Computed values

SrPb [Cmcm], r2SCAN structure, axes c < a < b / r²SCAN + SOC / average carrier speed at the Fermi level: 5.53 ×10⁵ m/s
Ti2C (dititanium carbide) [No. 227], structure optimized with r2SCAN / GGA-PBEsol / average carrier speed at the Fermi level: 3.45 ×10⁵ m/s
PuNi3-type YIr3, structure optimized with r2SCAN / HSE / average carrier speed at the Fermi level: 3.70 ×10⁵ m/s
δ-AuSn, structure optimized with r2SCAN / HSE / average carrier speed at the Fermi level: 13.8 ×10⁵ m/s
Ca7Ni4Sn13 [No. 83], structure optimized with r2SCAN / r²SCAN / average carrier speed at the Fermi level: 4.10 ×10⁵ m/s
Rh3P2 [No. 115], structure optimized with r2SCAN / HSE (remark: the lattice has imaginary phonons at 295 K in one or more functionals) / average carrier speed at the Fermi level: 5.25 ×10⁵ m/s
SrCu4As2 [No. 166], structure optimized with r2SCAN / r²SCAN / average carrier speed at the Fermi level: 5.55 ×10⁵ m/s
V-phase Sc2AlSi2, structure optimized with r2SCAN / HSE / average carrier speed at the Fermi level: 5.86 ×10⁵ m/s